Q: What does DFT (r2SCAN) give for AgCu3 (C2/m) (-1.2% biaxial strain in the (001) plane)?
A: The theoretical band gap is 0.00 eV.

Q: What does DFT-PBEsol give for Mn3FePd4 (P2/m)?
A: The density is 9.569 g/cm³, the mean distance to the nearest neighbour is 2.648 Å, the lattice constant a is 4.507 Å, the lattice constant b is 2.836 Å, the lattice constant c is 8.992 Å and the β of the conventional cell is 102.6 °.

Task: estimate the vdW-DF2 result for Nb4GaC3 (P63/mmc) (remark: doubtful: it includes the strain energy of another functional's geometry).
Answer: formation energy -0.53 eV/atom

Q: What does hybrid DFT (HSE06) give for YPt3B2 (P6/mmm)?
A: The theoretical band gap is 0.00 eV.

Task: estimate the vdW-DF2 result for CsS3 (P-1).
Answer: electron effective mass 2.60 m_e

Task: estimate the revTPSS result for IrCo2NiSi4 (Pmmm) (remark: doubtful: it includes the strain energy of another functional's geometry).
Answer: formation energy -0.47 eV/atom

Q: What does DD-PBE0 give for Cs2YScO4 (P-3m1)?
A: The theoretical smallest direct gap is 4.924 eV.

Q: What does hybrid DFT (HSE06) give for BaAu4Sb2 (R-3m) (remark: doubtful: it includes the strain energy of another functional's geometry)?
A: The formation energy is -0.41 eV/atom.

Task: estimate the DFT-PBEsol result for ScTi2AlO6 (R3) (on the lattice of ScTi2VO6).
Answer: magnetic moment 0.20 μB/atom

Q: What does DFT (r2SCAN) give for HgZnSSe (P2/m)?
A: The mean distance from the Hg site to its 6 nearest neighbours is 2.720 Å.

Q: What does rVV10 give for CH4N2Se (P-421m) (+2% biaxial strain in the (001) plane)?
A: The theoretical smallest direct gap is 3.340 eV.

Task: estimate the hybrid DFT (HSE06) result for AgGaO2 (Pna21) (+3.6% shear strain between [001] and [010]).
Answer: onset of strong absorption (10 per μm) 4.359 eV, reflectance at 589 nm 12.07 %, refractive index at 589 nm 2.059, extinction coefficient at 589 nm 0.091, refractive index at 193 nm 1.970 and extinction coefficient at 193 nm 0.447

Q: What does DFT (r2SCAN) give for In2GaAlSb2As2 (Cm) (+1.6% uniaxial strain along [001])?
A: The volume is 28.9 Å³/atom.

Task: estimate the mTASK result for RuCo3Ni3 (R3m) (+2.25% biaxial strain in the (0001) plane) (remark: doubtful: the average over energy may be far from the value at the Fermi level itself, and can even change the other way).
Answer: density of states within about 0.2 eV of the Fermi level 1.065 states/eV per atom

Task: estimate the LAK result for SrMg2Cu (Cmcm) (remark: doubtful: it includes the strain energy of another functional's geometry).
Answer: formation energy -0.09 eV/atom

Task: estimate the AM05 result for La3B2C2N2 (C2/m).
Answer: volume 15.4 Å³/atom